DFT results

Task: estimate the HSE06 result for intermetallic Hf4NiCu (space group P4/mmm).
Answer: bulk elastic modulus 126 GPa

Task: estimate the MACE-MPA-0+D3(BJ) (machine-learned potential) result for intermetallic InGa5Bi6 (space group P3m1).
Answer: bulk elastic modulus 49 GPa

Q: What does PET-OMat-S (machine-learned potential) give for intermetallic Ta6Ag3Au (space group Amm2)?
A: The bulk elastic modulus is 162 GPa.

Q: What does HSE06 give for ordered RhZn0.5Mg0.5 (space group P4/mmm)?
A: The bulk elastic modulus is 151 GPa.

Q: What does PBEsol give for K2ScO6Cl (space group Fm-3m)?
A: The bulk elastic modulus is 134 GPa.

Task: estimate the PBEsol result for intermetallic Ti3AuZn2 (space group P4mm).
Answer: bulk elastic modulus 136 GPa

Q: What does PET-OMat-S (machine-learned potential) give for Ti4WC4 (space group I4/m)?
A: The bulk elastic modulus is 226 GPa.

Q: What does PBEsol give for ordered GaP0.5As0.25Sb0.25 (space group P-4m2)?
A: The bulk elastic modulus is 71 GPa.

Q: What does PET-OMat-S (machine-learned potential) give for intermetallic HfAuAl (space group P-6m2)?
A: The bulk elastic modulus is 127 GPa.

Task: estimate the rVV10 result for ScFClI (space group R3m).
Answer: bulk elastic modulus 37 GPa

Task: estimate the PET-MAD-S 1.6 (machine-learned potential) result for Al6 As1 P3 Sb2 (space group P3m1).
Answer: bulk elastic modulus 68 GPa

Q: What does PET-MAD-S 1.6 (machine-learned potential) give for Ca4 S5 Sr2 Te1 (space group C2)?
A: The bulk elastic modulus is 53 GPa.

Task: estimate the PBEsol result for the indium gallium antimonide InGa2Sb3 (space group C2/m).
Answer: bulk elastic modulus 46 GPa

Q: What does PBEsol give for F6 Si1 Sr1 (space group Fm-3m)?
A: The bulk elastic modulus is 59 GPa.

Task: estimate the HISS result for the copper yttrium germanide CuYGe (space group P63mc).
Answer: bulk elastic modulus 80 GPa

Task: estimate the PET-OMat-S (machine-learned potential) result for HfTaCSb (space group P63mc).
Answer: bulk elastic modulus 162 GPa

Task: estimate the PET-MAD-S 1.6 (machine-learned potential) result for the ruthenium tungsten oxide RuWO5 (space group Amm2).
Answer: bulk elastic modulus 196 GPa

Task: estimate the PET-OMAD-S (machine-learned potential) result for GeSiN2O (space group Cc).
Answer: bulk elastic modulus 122 GPa

Task: estimate the HSE06 result for MgAg2Zn3 (space group P6/mmm).
Answer: bulk elastic modulus 74 GPa

Q: What does MACE-MPA-0 (machine-learned potential) give for ordered TiPtNiIn0.5Al0.5 (space group P-4m2)?
A: The bulk elastic modulus is 163 GPa.

Task: estimate the PET-OMAD-S (machine-learned potential) result for Be1 Cd2 Se1 Te2 (space group Imm2).
Answer: bulk elastic modulus 49 GPa

Q: What does PBEsol give for the barium lead vanadium oxide BaPb2V6O18 (space group C2)?
A: The bulk elastic modulus is 49 GPa.

Task: estimate the AFQMC result for the potassium barium arsenide KBaAs (space group F-43m).
Answer: bulk elastic modulus 24 GPa

Q: What does HSE06 give for the strontium magnesium oxide SrMgO2 (space group P3121)?
A: The bulk elastic modulus is 94 GPa.

Q: What does PBEsol give for As2 Ba2 Mg2 O1 (space group I4/mmm)?
A: The bulk elastic modulus is 44 GPa.

Task: estimate the PBEsol result for intermetallic ScZrMo4 (space group F-43m).
Answer: bulk elastic modulus 188 GPa

Q: What does r²SCAN give for intermetallic Ti2Sn (space group P63/mmc)?
A: The bulk elastic modulus is 123 GPa.

Q: What does SevenNet-l3i5 (machine-learned potential) give for the molybdenum palladium selenide MoPdSe4 (space group P21/c)?
A: The bulk elastic modulus is 99 GPa.

Q: What does rVV10 give for S2 Te2 V1 W1 (space group P3m1)?
A: The bulk elastic modulus is 46 GPa.

Q: What does HSE06 give for Ga1 K1 S4 Si1 (space group I-4)?
A: The bulk elastic modulus is 27 GPa.

Q: What does MACE-MPA-0 (machine-learned potential) give for CoRh (space group Amm2)?
A: The bulk elastic modulus is 217 GPa.

Task: estimate the PET-OMAD-S (machine-learned potential) result for intermetallic HfRuIrAl (space group F-43m).
Answer: bulk elastic modulus 218 GPa